[r2SCAN meta-GGA] YbIr3B2 in P6/mmm: n(B 2p) per atom summed over filled states = 2.5, boron 2p band centre (filled states only, Fermi level at zero) = -5.45 eV
[r2SCAN+rVV10] LiUSn₂S₅ in Cmc2₁: n(U 6d) per atom summed over filled states = 2.6, n(U 5f) per atom summed over filled states = 2.8, band center ε_5f − E_VBM of occupied U states = -1.74 eV, n(Sn 5s) per atom summed over filled states = 1.8, band center ε_5s − E_VBM of occupied Sn states = -5.55 eV, n(Sn 5p) per atom summed over filled states = 1.6
[r2SCAN meta-GGA] Y₅MgRh₆ in Immm: n(Y 4d) per atom summed over filled states = 2.0, yttrium 4d band centre (filled states only, Fermi level at zero) = -2.55 eV, n(Rh 4d) per atom summed over filled states = 8.5, rhodium 4d band centre (filled states only, Fermi level at zero) = -2.38 eV
[r2SCAN+rVV10] RbAcAu₂Sb₂ in P3̄m1: n(Rb 4p) per atom summed over filled states = 6.0, rubidium 4p band centre (filled states only, Fermi level at zero) = -12.12 eV, n(Ac 6d) per atom summed over filled states = 2.1, n(Ac 5f) per atom summed over filled states = 0.5, actinium 5f band centre (filled states only, Fermi level at zero) = -3.33 eV, n(Au 5d) per atom summed over filled states = 9.6
[r2SCAN meta-GGA] BiAlO3 in C2/c: n(O 2p) per atom summed over filled states = 5.1, band center ε_2p − E_VBM of occupied O states = -2.73 eV
[r2SCAN meta-GGA] AgMnIO6 in P312: n(O 2p) per atom summed over filled states = 4.8, band center ε_2p − E_VBM of occupied O states = -4.04 eV
[r2SCAN+rVV10] La₄PtPTe₂ in P2/m: n(La 5d) per atom summed over filled states = 2.1, n(La 4f) per atom summed over filled states = 0.2, lanthanum 4f band centre (filled states only, Fermi level at zero) = -2.43 eV, n(Pt 5d) per atom summed over filled states = 8.9, platinum 5d band centre (filled states only, Fermi level at zero) = -3.57 eV, n(P 3p) per atom summed over filled states = 3.8
[r2SCAN+rVV10] C₁₈H₁₈O₂ in P1̄: n(C 2p) per atom summed over filled states = 2.9, band center ε_2p − E_VBM of occupied C states = -4.41 eV, n(H 1s) per atom summed over filled states = 0.7, band center ε_1s − E_VBM of occupied H states = -5.06 eV, n(O 2p) per atom summed over filled states = 4.6, band center ε_2p − E_VBM of occupied O states = -2.93 eV
[r2SCAN+U+rVV10] Rb₆Mn₃Br₁₄ in P3: n(Rb 4p) per atom summed over filled states = 6.0, rubidium 4p band centre (filled states only, Fermi level at zero) = -9.47 eV, n(Mn 3d) per atom summed over filled states = 5.2, manganese 3d band centre (filled states only, Fermi level at zero) = -3.31 eV, n(Br 4p) per atom summed over filled states = 5.6, bromine 4p band centre (filled states only, Fermi level at zero) = -1.63 eV
[r2SCAN meta-GGA] La₃CuAg₂ in P4/mmm: n(La 5d) per atom summed over filled states = 2.3, lanthanum 5d band centre (filled states only, Fermi level at zero) = -1.72 eV, n(La 4f) per atom summed over filled states = 0.2, lanthanum 4f band centre (filled states only, Fermi level at zero) = -1.39 eV, n(Cu 3d) per atom summed over filled states = 9.7, copper 3d band centre (filled states only, Fermi level at zero) = -2.99 eV
[r2SCAN+U] Cs₂NaMnF₆ in C2/m: n(Cs 5p) per atom summed over filled states = 5.9, band center ε_5p − E_VBM of occupied Cs states = -6.62 eV, n(Mn 3d) per atom summed over filled states = 4.8, band center ε_3d − E_VBM of occupied Mn states = -3.85 eV, n(F 2p) per atom summed over filled states = 5.7, band center ε_2p − E_VBM of occupied F states = -3.50 eV
[r2SCAN meta-GGA] GdCu₂Sn₂ in P4/nmm: n(Gd 5d) per atom summed over filled states = 2.2, gadolinium 5d band centre (filled states only, Fermi level at zero) = -2.37 eV, n(Gd 4f) per atom summed over filled states = 7.1, gadolinium 4f band centre (filled states only, Fermi level at zero) = -5.99 eV, n(Cu 3d) per atom summed over filled states = 9.7, copper 3d band centre (filled states only, Fermi level at zero) = -3.48 eV
[r2SCAN meta-GGA] KNbB₂O₆ in Pmn2₁: n(K 3p) per atom summed over filled states = 6.0, band center ε_3p − E_VBM of occupied K states = -11.52 eV, n(Nb 4d) per atom summed over filled states = 2.6, band center ε_4d − E_VBM of occupied Nb states = -3.54 eV, n(B 2p) per atom summed over filled states = 1.0, band center ε_2p − E_VBM of occupied B states = -4.49 eV
[r2SCAN meta-GGA] BaRh₂In₂ in P4/nmm: n(In 5p) per atom summed over filled states = 2.0, indium 5p band centre (filled states only, Fermi level at zero) = -2.54 eV
[r2SCAN meta-GGA] V₅Ge₂As in I4/mcm: n(V 3d) per atom summed over filled states = 4.1, vanadium 3d band centre (filled states only, Fermi level at zero) = -2.12 eV, n(Ge 4s) per atom summed over filled states = 1.3, germanium 4s band centre (filled states only, Fermi level at zero) = -10.08 eV, n(Ge 4p) per atom summed over filled states = 3.1, germanium 4p band centre (filled states only, Fermi level at zero) = -4.28 eV
[r2SCAN meta-GGA] Ba₂MgIr₂Ga in Ibam: n(Ba 5p) per atom summed over filled states = 5.9, barium 5p band centre (filled states only, Fermi level at zero) = -13.64 eV, n(Ir 5d) per atom summed over filled states = 8.6, iridium 5d band centre (filled states only, Fermi level at zero) = -1.89 eV, n(Ga 4s) per atom summed over filled states = 1.4, gallium 4s band centre (filled states only, Fermi level at zero) = -6.44 eV
[r2SCAN meta-GGA] CuMgF5 in C2/c: n(Cu 3d) per atom summed over filled states = 8.6, band center ε_3d − E_VBM of occupied Cu states = -3.35 eV, n(F 2p) per atom summed over filled states = 5.7, band center ε_2p − E_VBM of occupied F states = -1.99 eV
[r2SCAN meta-GGA] Remeika phase Nd₃Rh₄Sn₁₃: n(Nd 5d) per atom summed over filled states = 2.3, neodymium 5d band centre (filled states only, Fermi level at zero) = -2.81 eV, n(Rh 4d) per atom summed over filled states = 8.5, rhodium 4d band centre (filled states only, Fermi level at zero) = -2.96 eV, n(Sn 5s) per atom summed over filled states = 1.5, tin 5s band centre (filled states only, Fermi level at zero) = -7.38 eV
[r2SCAN meta-GGA] PrPdGa in Pnma: n(Ga 4p) per atom summed over filled states = 2.1, gallium 4p band centre (filled states only, Fermi level at zero) = -2.28 eV
[r2SCAN meta-GGA] Mo₃PtCuN in P2₁3: n(N 2p) per atom summed over filled states = 4.0, nitrogen 2p band centre (filled states only, Fermi level at zero) = -6.37 eV
[r2SCAN meta-GGA] VMn₂Ni₉ in P4/mmm: n(V 3d) per atom summed over filled states = 4.0, vanadium 3d band centre (filled states only, Fermi level at zero) = -2.75 eV, n(Mn 3d) per atom summed over filled states = 5.7, manganese 3d band centre (filled states only, Fermi level at zero) = -2.65 eV, n(Ni 3d) per atom summed over filled states = 8.8, nickel 3d band centre (filled states only, Fermi level at zero) = -2.26 eV
[r2SCAN meta-GGA] Ti4V2Ga3 in C2/m: n(Ti 3d) per atom summed over filled states = 2.9, titanium 3d band centre (filled states only, Fermi level at zero) = -1.43 eV, n(V 3d) per atom summed over filled states = 3.9, vanadium 3d band centre (filled states only, Fermi level at zero) = -1.48 eV, n(Ga 4s) per atom summed over filled states = 1.2, gallium 4s band centre (filled states only, Fermi level at zero) = -6.89 eV
[r2SCAN+rVV10] C₁₆H₂₈N₂O₅ in P1: n(C 2p) per atom summed over filled states = 2.8, band center ε_2p − E_VBM of occupied C states = -5.21 eV, n(H 1s) per atom summed over filled states = 0.7, band center ε_1s − E_VBM of occupied H states = -5.39 eV, n(O 2p) per atom summed over filled states = 4.6, band center ε_2p − E_VBM of occupied O states = -3.86 eV
[r2SCAN+U] ZnCo2F6 in P-31m: n(Zn 3d) per atom summed over filled states = 10, band center ε_3d − E_VBM of occupied Zn states = -4.16 eV, n(Co 3d) per atom summed over filled states = 7.1, band center ε_3d − E_VBM of occupied Co states = -2.21 eV, n(F 2p) per atom summed over filled states = 5.7, band center ε_2p − E_VBM of occupied F states = -4.10 eV